compound; symmetry; case; method; remark; result
beta-N4Si3; P6_3/m; iron interstitial defect, q = +1, spin state 2S = 3; PBEsol; -; "on-site force constant of Fe (softest direction) 3.3 eV/Å²; on-site force constant of Fe (intermediate direction) 3.3 eV/Å²; on-site force constant of Fe (stiffest direction) 3.7 eV/Å²"
TiCl4 adsorbed on bare Ir(111); -; coverage 0.98 per nm², intact; rev-vdW-DF2; the same calculation in r2SCAN+rVV10 missed its lab check; adsorption energy (negative if bound) -1.91 eV
organosilicate glass (SiCOH) with CH2 as a quarter of its bridges (modelled as Si32C16O48H32); -; one HF molecule, at one cell's lowest site, centred 2.44 Å from the nearest atom of the undisturbed glass, closest contact H to O 1.72 Å; rev-vdW-DF2 on r²SCAN+rVV10 geometries; "not checked against measurements; the glass is a bond-switching model"; solution energy (from the free gas, negative if bound) -0.54 eV
aqueous cleavage of the Si-H bond of Si(SiH3)(PH2)(OH)-H (a cluster model of silicon with phosphorus) by water; -; associative route in pure H₂O, 3 explicit waters in addition to the reactants; B3LYP-D4/C-PCM; this method missed its lab check; Gibbs energy rise at 25 °C (between the two points that set ωB97M-V's barrier) 106.1 kJ/mol
planar-constrained hexagonal h-AlN with 33.3% of the cations replaced by Lu; -; εxx = εyy = 0% referred to the wurtzite phase's (0001) plane, one SQS realization, Al32Lu16N48; r²SCAN+rVV10; not checked against measurements; energy relative to the wurtzite film 317.8 meV per formula unit
aqueous [Cu(C2H7O7P2)(H2O)4]⁺; -; "octahedral, doublet, ligand bound by 1 alcohol OH and 1 phosphoryl O, protonated at coordinated alcohol O and phosphoryl O ×3; ligand, in any protonation state: 1-hydroxyethane-1,1-diphosphonate"; B3LYP-D4/C-PCM with 12 explicit outer waters; a structure keeps a stray imaginary mode; "mean bond length from Cu to the ligand's phosphoryl O 1.993 Å; mean bond length from Cu to the ligand's alcohol OH 2.402 Å; mean bond length from Cu to water 2.108 Å; number of hydrogen bonds donated to the outer waters 10; number of hydrogen bonds accepted from the outer waters 6"
amorphous InGaZnO4 of low density (4.75 g/cm³); -; "In atom (bonded to 5 O; 3.08 Å from the defect) at interstitial H (charge +1; as a hydroxyl; nearest metals Ga at 2.2 Å, Zn at 2.3 Å, Zn at 2.4 Å, In at 3.1 Å and Ga at 3.1 Å)"; HSE06 on r²SCAN geometries; "such values missed their lab check, which had only other elements; a learned potential made the glass; includes a lasting rearrangement of the glass"; quadrupole coupling C_Q of ¹¹⁵In -220 MHz
reaction IrH(PF3)4(g) + Al(C2H5)3(g) → IrAl(s) + 4 PF3(g) + 3 C2H4(g) + 2 H2(g); -; -; ωB97M(2) with measured sublimation enthalpies and rev-vdW-DF2's formation energy of the solid; the same calculation in ωB97M-V missed its lab check; reaction enthalpy at 298 K 3.75 eV